DFT results

crystal & space group & system & method & result \\
\hline
SiC & P63mc & Sn on Si's site at the quadruple Shockley stacking fault (4,4) on (0001), 4H polytype, Zhdanov numbers counted towards the Si face, charge 0 & r2SCAN (VASP) & QTAIM charge of Sn in the site adjacent to the fault plane 1.5 e; minimum Sn–C separation for the site nearest the fault plane 2.087 angstrom; off-site shift Δr(Sn) at the site closest to the fault 0.00 angstrom; Bader charge of Sn far from the fault 1.5 e; minimum Sn–C distance far from the fault plane 2.087 angstrom; off-center displacement of Sn far from the fault 0.00 angstrom \\
(101) surface of α-cristobalite SiO2 with a single-silanol density of 4.9 nm⁻² & - & Sn atom (bonded to 4 F, and to 2 O of the surface) of intact adsorbed SnF4, coverage 0.61 per nm² & r2SCAN on r2SCAN+rVV10 geometries & Bader atomic charge q(Sn) in the electronic ground state 2.73 e; final-state partial charge on Sn from Bader analysis, including the charge of the core hole 3.11 e; Bader electrons gained by the adsorbate upon core-hole creation (overestimates the charge transfer) 0.24 \\
GaSb & F-43m & Sn on Sb's site at the intrinsic stacking fault on (111), charge -1 & r²SCAN & QTAIM charge of Sn in the site adjacent to the fault plane -0.03 e; nearest-neighbour distance of Sn at the site closest to the fault plane 2.606 angstrom; Bader charge of Sn far from the fault -0.03 e; dNN(Sn) far from the fault 2.602 angstrom \\
monoclinic hafnium oxide & - & Al-on-Hf substitution paired with a Sn-on-Hf substitution, charge -3, atom: Sn with 7 O at 2.17 to 2.71 Å, part of the defect & r²SCAN & ground-state q_Bader(Sn) 1.50 e \\
wurtzite zinc oxide & No. 186 & N-on-O substitution paired with a Sn-on-Zn substitution, charge +1, atom: Sn with 1 N at 1.97 Å and 3 O at 2.00 to 2.02 Å, part of the defect & r²SCAN & ground-state q_Bader(Sn) 2.18 e \\
clean rutile SnO2(110) & - & surface Sn atom (bonded to 5 O; 1.6 Å below the surface's top heavy atom; one of 6 alike) & r2SCAN on r2SCAN+rVV10 geometries & Bader atomic charge q(Sn) in the electronic ground state 2.48 e \\